fully OH-functionalized Si(111), one OH per top-layer atom, surface Si atom (bonded to 3 Si, and to O of the adsorbate; 2.4 Å below the adsorbate-free surface's top heavy atom) beside reacted MoO2Cl2 (split into Cl2MoO (on O) and O (on Si)), surface coverage 0.87 nm⁻²; HSE06 ΔSCF on r2SCAN+rVV10 geometries (remark: its lab check passed, but had no case like this; an idealized termination; other products may be lower); Si 2p3/2 core ionization energy (relative to the vacuum level of the surface with no adsorbate, calibrated using one experimental peak) 104.58 eV; Si 2p3/2 chemical shift referenced to the substrate's own Si 2p3/2 line 0.79 eV
Zr(C2H4)Cl3* → ZrCl3* + C2H4* on D0₂₃ ZrAl3(110) (Al-terminated); optB88-vdW//rev-vdW-DF2 (remark: this method puts whole depositions too far uphill); reaction energy relative to isolated adsorbed species, without coadsorbate interactions 0.52 eV
the gas-phase protolysis WBr3I2 + HI → WBr2I3 + HBr; transition-state theory with Eckart tunneling on PW6B95-D3(BJ)//ωB97X-D3(BJ) (remark: the same calculation in ωB97M-V missed its lab check on rates; strong spin-orbit coupling is left out); base-10 logarithm of the limiting high-pressure rate constant k_∞ in cm³ molecule⁻¹ s⁻¹ at 100 °C -15.4; base-10 logarithm of the limiting high-pressure rate constant k_∞ in cm³ molecule⁻¹ s⁻¹ at 200 °C -15.1; base-10 logarithm of the limiting high-pressure rate constant k_∞ in cm³ molecule⁻¹ s⁻¹ at 300 °C -14.9; base-10 logarithm of the limiting high-pressure rate constant k_∞ in cm³ molecule⁻¹ s⁻¹ at 400 °C -14.7
ruthenium in place of an hafnium atom in amorphous Hf41Si11N48, average over sites; r²SCAN (remark: not checked against measurements; a learned potential made the glass; some hops don't start from their lowest state; the electronic state varies in some hops; sites were chosen for an easy hop of the host's atom); ΔQ relative to Hf self-diffusion (ΔE_m − E_b, vacancy mechanism, E_b > 0 for attraction) -0.33 eV
bare (10-10) surface of wurtzite ZnO, reaction Ta(NMe2)5 → Ta(NMe2)4* + NMe2* (dissociative adsorption), 1.34 nm² surface cell; r2SCAN+rVV10 (remark: crowded by its periodic images); transition-state interatomic distance of the Ta–O bond made in the reaction 2.06 Å; transition-state interatomic distance of the N–Zn bond made in the reaction 1.95 Å; R(Ta-N) in the transition-state geometry, bond broken 3.11 Å; lower bound on the imaginary vibrational wavenumber of the transition state 52 cm^-1
antipolar orthorhombic (Pbca) Hf0.5Zr0.5O2 with Sr on 3.12% of the cation sites and compensating vacancies on 1.56% of the O sites, clamped to the polar phase's (111) plane at 0% biaxial strain, in its own lowest orientation, one quasi-random Zr16Hf15SrO63 cell; r2SCAN+rVV10; CN_eff(O) 3.4; mean bond length around O 2.139 Å
amorphous mixed oxide of indium, gallium and zinc in the atomic proportions 1:3:6, O atom (bonded to 1 Ga and 3 Zn; 3.10 Å from the defect) at an O vacancy (charge +2; the missing O was bonded to 1 Ga and 2 Zn; nearest metals Zn at 2.3 Å, Zn at 2.4 Å, Ga at 2.5 Å, Zn at 2.9 Å and Ga at 3.0 Å); HSE06 on r2SCAN geometries (remark: such values missed their lab check; a learned potential made the glass); ¹⁷O quadrupolar coupling constant C_Q -2.48 MHz
Pt in Fm-3m, open step along [11-2] on the (111) surface, unreconstructed, one layer high, from the vicinal (132) surface with terraces 5.5 Å wide; GGA-PBEsol; relaxation-induced lowering of the step energy E_step per repeat unit along the edge 333 meV; number of extra broken bonds per step period relative to the terraces (3.32 Å cutoff) 4; periodicity L along the step direction 4.80 Å; step height 2.26 Å
gaseous TaO2H, name: hydridodioxotantalum; binary-encounter-Bethe (BEB) theory on G0W0 levels//ωB97X-D3(BJ) (remark: not checked against measurements); Maxwellian EII rate coefficient at kT_e = 2 eV 1.7e-16 m³/s; Maxwellian EII rate coefficient at kT_e = 3 eV 1.6e-15 m³/s; Maxwellian EII rate coefficient at kT_e = 5 eV 1.1e-14 m³/s; Maxwellian EII rate coefficient at kT_e = 10 eV 5.9e-14 m³/s
amorphous mixed oxide of indium, gallium and zinc in the atomic proportions 2:3:1, O atom (bonded to 2 In and 1 Ga; 3.17 Å from the defect) at an O vacancy (charge 0; the missing O was bonded to 1 In, 2 Ga and 1 Zn; nearest metals In at 1.6 Å, Ga at 1.7 Å, Ga at 2.3 Å, Zn at 2.8 Å and Ga at 3.4 Å); r²SCAN (remark: not checked against measurements; a learned potential made the glass; with the core hole its sign may differ); initial-state O 1s binding energy relative to the average for oxygen in the defect-free film -0.66 eV; initial-state oxygen 1s core-electron binding energy minus that of the same atom without the defect -0.16 eV
initially unpassivated 4H-SiC(11-20) with 22.4 nm⁻² adsorbed H, 1.07 nm² surface cell; r2SCAN+rVV10 (remark: a rebuilt layer, which a real surface needn't reach; from a provisional projection); average C-Si back-bond ICOHP before surface modification (bonds that stay intact, surface C that receives 1 added H) -8.18 eV; bond-averaged ICOHP for intact back bonds from surface C with 1 added H to neighboring Si, after modification -7.22 eV
subsurface interstitial H under the W(110) surface, the most weakly bound atom of an adsorbed layer of 10.5 H atoms/nm² (6 per cell), with the others left on the surface, most stable site up to 2.15 Å deep; rev-vdW-DF2; wavenumber ν̃ of the lowest of three localised hydrogen vibrations in a static lattice 949 cm^-1; middle of the three vibrational frequencies of H (host atoms fixed) 1396 cm^-1; frequency ν of the stiffest of the three localized H modes with the host held fixed 1578 cm^-1
amorphous gallium-zinc oxide (1:1 Ga:Zn), Zn atom (with a share of the trapped electrons; neighbours O at 1.95, 1.98 and 2.08 Å; nearest metal Ga at 2.37 Å; 4.7 Å from the defect) at an O vacancy holding one H (charge -1; as H on metal; the missing O was bonded to 1 Ga and 2 Zn; nearest metals Zn at 1.5 Å, Zn at 2.1 Å, Ga at 2.7 Å, Ga at 2.9 Å and Ga at 3.4 Å); r²SCAN (remark: such values missed their lab check; a learned potential made the glass; metals trap two of the electrons); nuclear quadrupole coupling constant C_Q of ⁶⁷Zn 16.7 MHz; asymmetry parameter η of the electric field gradient tensor 0.80
Cl/Rh(100) with 0.9 Cl atoms nm⁻² adsorbed on the originally clean surface, 1.15 nm² surface cell; r2SCAN+rVV10 (remark: its electronic state is in doubt); mean atoms-in-molecules (AIM) charge by Bader partitioning for added Cl with Rh coordination number 4 -0.45 e; mean Cl-Rh bond distance for added Cl coordinated to 4 Rh 2.511 Å
H2 adsorption on fluorinated bixbyite In2O3(111), bridging F coverage 3.4 nm⁻², undissociated, 0.56 molecules/nm²; rev-vdW-DF2//r2SCAN+rVV10 (remark: not checked against measurements); electronic adsorption energy ΔE_ads, exothermic negative -0.10 eV
amorphous mixed oxide of indium, gallium and zinc in the atomic proportions 3:2:1, O atom (bonded to 2 In and 2 Zn; to 3 In and 2 Zn without the defect; 2.58 Å from the defect) at an O vacancy holding two H (charge +2; as one H on metal and a hydroxyl; the missing O was bonded to 1 In, 1 Ga and 1 Zn; nearest metals Zn at 1.9 Å, Ga at 1.9 Å, In at 2.3 Å, Ga at 3.3 Å and In at 3.7 Å); LAK on r2SCAN geometries (remark: such values missed their lab check; a learned potential made the glass); ¹⁷O quadrupolar coupling constant C_Q -1.28 MHz
gas-phase reaction W(CO)5(PF3) → W(CO)5 + PF3; a collision-limit estimate on PBE0-D3(BJ) (remark: not checked against measurements); log10 of an upper bound on the high-pressure rate constant in s⁻¹ at 200 °C -1.6; log10 of an upper bound on the high-pressure rate constant in s⁻¹ at 300 °C 1.9; log10 of an upper bound on the high-pressure rate constant in s⁻¹ at 400 °C 4.5
gaseous Cu(OtBu), name: (tert-butoxo)copper; binary-encounter-Bethe (BEB) theory on G0W0 levels//ωB97X-D3(BJ) (remark: not checked against measurements); maximum total electron-impact ionization cross section 17.7 Å²; electron kinetic energy at the ionisation cross-section peak (E_peak) 86 eV
bare NiAl(110), ordered monolayer of the sulfonic acid C4H10O3S (R-SO3H → RSO3* + ½ H2, R = butyl), 4.33 molecules per nm², 1 per cell; rev-vdW-DF2; total number of gauche linkages in the tails 0 per cell; average number of bonds between adsorbate and surface, N_b 2 per molecule; mean bond length between adsorbate O and surface Al 1.92 Å
reaction Al(iPr-amd)(C2H5)* → Al(iPr-amd)* + C2H5* on Al-terminated Ni2Al3(10-11), iPr-amd: N,N'-diisopropylacetamidinate; r2SCAN+rVV10//rev-vdW-DF2 (remark: this method puts whole depositions too far uphill); reaction energy relative to isolated adsorbed species, without coadsorbate interactions 0.37 eV
Ba-doped monoclinic HfO2 (P21/c) with Ba on 6.25% of cation sites and charge-compensating vacancies on 3.12% of O sites, ε_xx = ε_yy = +2% referred to the polar phase's (111) plane, this phase's own lowest-energy orientation, one SQS realization, Hf30Ba2O62; GGA-PBEsol (remark: not checked against measurements; the monoclinic phase is strongly distorted); total energy difference with respect to the Pca2_1 ferroelectric film 24.6 meV per formula unit
a Ga vacancy with added 3 H near the interface of amorphous SiO2 on amorphous InGaZnO4, 2.6 Å into the amorphous InGaZnO4 from interface 1; HSE (remark: one site in one model; includes a wider rearrangement of the stack; not checked against measurements); binding energy of 3 H atoms relative to separate interstitials 6.0 Å into amorphous InGaZnO4 (positive if bound), Fermi level in the middle of the amorphous InGaZnO4 band gap 1.23 eV; dissociation energy into 3 separate interstitial H atoms 6.0 Å into amorphous InGaZnO4 (positive if bound), Fermi level at the conduction band minimum of amorphous InGaZnO4 1.93 eV
atomic N adsorbed on Ru(0001) precovered with 1.3 cod per nm², 1.59 nm² cell, cod: 1,5-cyclooctadiene; optB88-vdW//rev-vdW-DF2 (remark: the same calculation in rev-vdW-DF2 missed its lab check on clean surfaces; the clean surface's cell may differ in width); adsorption energy relative to that on the clean surface (positive = destabilized) -0.08 eV
β-Si3N4(0001) with 6.0 F and 6.0 NH per nm², surface F atom (bonded to Al of the adsorbate; accepting an H bond from N; 1.5 Å above the adsorbate-free surface's top heavy atom) beside reacted AlEt3 (split into C4H10AlF (with F from the slab, on F) and C2H5 (on Si)), coverage 0.67 per nm²; PBEsol ΔSCF on r2SCAN+rVV10 geometries (remark: its lab check passed, but had no case like this; other products may be lower); F 1s core ionization energy (relative to the vacuum level of the surface with no adsorbate, calibrated using one experimental peak) 690.04 eV
TaO(OH)2-OTaO(OH)2 + HF2⁻ + NH4⁺ reaction (aqueous, Ta-O cleavage, Ta2O5 cluster model), route starting with metal binding of the new group, in 1 M pre-associated etchant with 3 extra explicit solvent waters; ωB97M-V/SMD//B3LYP-D4 (remark: this method missed its lab check; rough, as its top isn't a saddle; the metal has fewer neighbors than in many solids, so may react far more easily than its film; the metal may hold too few waters; ωB97M-V's barriers on metals are below measured ones; forms with a further bridge, which can be much lower, were left out); lg(k/s⁻¹) per bond from Eyring theory at 25 °C and c(preassociated etchant) = 1 mol/L 1.7
Ga2O3 with an amorphous structure, O atom (bonded to 3 Ga; 2.84 Å from the defect) at an O vacancy holding one H (charge -1; as H on metal; the missing O was bonded to 3 Ga; nearest metals Ga at 1.6 Å, Ga at 1.9 Å, Ga at 2.1 Å, Ga at 3.2 Å and Ga at 3.4 Å); HSE06 on r2SCAN geometries (remark: such values missed their lab check; a learned potential made the glass; metals trap two of the electrons); ¹⁷O quadrupolar coupling constant C_Q 5.89 MHz
Si(OH)3-OSi(CH3)3 cluster (model of a silylated oxide or low-k film) undergoing Si-O bond scission by water in aqueous solution, associative mechanism, in pure water, 3 extra water molecules treated explicitly; LC-ωPBE-D3(BJ)/SMD//B3LYP-D4 (remark: this method missed its lab check; the change with temperature is unreliable); log10 of the reaction rate per bond in 1/s from the Eyring equation for pure water at 80 °C -3.4; log10 of the reaction rate per bond in 1/s from the Eyring equation for pure water at 160 °C -2.3
MgO in Fm-3m, #225, technetium atom occupying a magnesium lattice site, net magnetization 1 μB (q = 0), 0 μB (q = -1); DD-r2SCAN; ΔQ (0/-1) 1.15 amu^½ Å; maximum ionic displacement between the 0 and -1 charge states 0.09 Å
the gas-phase silylation Co(Me-amd)2 + Si2H6 → Co(Me-amd)(SiH3) + SiH3N(C(CH3)(NCH3))(CH3), Me-amd: N,N'-dimethylacetamidinate; PW6B95-D3(BJ)//ωB97X-D3(BJ) (remark: not checked against measurements); heat of reaction ΔH at 298 K 67.1 kJ mol⁻¹
α-AlF3(01-12) at its fivefold site, top Al atom (originally bonded to 5 F) carrying 2 OH (the surface has 2 F fewer), 1.92 nm² cell; r2SCAN+rVV10; Bader charge of the Al atom 2.63 e; total Bader charge on the ligands -1.69 e; outward displacement of the Al atom 0.01 Å; length of the shortest bond between Al and a surface atom 1.74 Å; residual coordination number of the Al atom to the surface 3
originally bare monoclinic HfO2(-111) to which HF has been added at 0.8 per nm², recoil ejection of HfF from the surface, Hf at z_top − 1.71 Å (z_top = highest atom), HfF kicked as one unit along the outward normal with its shared ligands, bonded to the surface via 6 Hf-O and 1 F-Hf, A = 1.31 nm², T = 0 K, 16.88 eV recoil, single trajectory, fragment = kicked atoms + ligands that went with them − any that came off; r2SCAN molecular dynamics (remark: may be off, as the trajectory didn't conserve energy well); maximum backward pull on the departing fragment 6.93 eV/Å; height gained by the departing fragment at the maximum pull-back force 0.91 Å
4H-SiC (P63mc) at a substitutional O doping level of 7.6×10²⁰/cm³ (1.56% of C lattice sites), periodically repeated neutral dopants, k site coordinated by 4 Si, r2SCAN lattice constants of the pristine host, site symmetry m, no SOC; TASK on r2SCAN geometries (remark: not checked against measurements; another form is close in energy, and other methods may prefer it); shift of the valence band maximum on doping, referenced to the host atomic cores -0.045 eV; band-unfolding weight of the VBM state 94 %; projection of the VBM state onto O 0.6 %; doping-induced conduction band edge shift (aligned at the host cores) 0.030 eV; conduction-band-edge spectral weight after doping 80 %; projection of the CBM state onto O 0.2 %